DFT results

Bi$_{4}$Ca$_{4}$O$_{8}$IBrCl$_{2}$ (Cm)
functional: HSE06
remark: doubtful: the cell and its end members may not have kept one structure
mixing energy relative to Ca$_{4}$Bi$_{4}$O$_{8}$IBr$_{3}$ and Ca$_{4}$Bi$_{4}$O$_{8}$ICl$_{3}$ in the Cm structure: 1.922 meV per atom